{"compound": "amorphous WO3 with 4.1 OH per nm² (a model of tungsten's native oxide) versus methylated amorphous SiO2 (a model of SiOCH), with 2.8 Si-CH3 and 1.4 OH per nm²", "system": "initial uptake of bis(ethylcyclopentadienyl)ruthenium after the inhibitor trimethoxy(propyl)silane (100 Pa; a full layer wherever it stays), P_prec = 10 Pa", "method": "transition-state theory on rev-vdW-DF2//r²SCAN+rVV10 (no better than guessing on published processes)", "remark": "this method missed its lab check on sticking probabilities; first steps on ideal surfaces, not a film's selectivity; one patch of a glass that a learned potential made; the slab may have a lower form; this approach missed its lab check on selectivity; uptake on SiOCH may be too high; uptake on oxidised W is rough", "log₁₀ of the uptake-rate ratio of oxidized W to SiOCH at 250 °C": -12.6, "log₁₀ of the uptake-rate ratio of oxidized W to SiOCH at 350 °C": -11.3}